Calculated properties

crystal  space group  case  functional  volume [Å³ per atom]
indium gallium aluminum arsenide InGaAlAs<sub>3</sub>  Cm  +1% uniaxial strain parallel to [001]  SevenNet-l3i5 (machine-learned potential)  25.7
wurtzite SiGe  P63mc  -  revPBE  22.8